Simulation summary

| Formula | System | Method | Remark | ¹⁷O NMR quadrupolar coupling parameter C_Q [MHz] |
|---|---|---|---|---|
| low-density amorphous InGaZnO$_{4}$ (5.24 g/cm³) | O atom (bonded to 2 Ga and 1 Zn; 3.84 Å from the defect) at an O vacancy holding one H (charge -1; as H on metal; the missing O was bonded to 2 Ga and 1 Zn; nearest metals Ga at 1.7 Å, Ga at 1.8 Å, Zn at 3.1 Å, Zn at 3.3 Å and In at 3.4 Å) | HSE06 on r²SCAN geometries | such values missed their lab check; a learned potential made the glass; metals trap two of the electrons, and in HSE06 such forms are almost never as stable as charge +1 | 5.31 |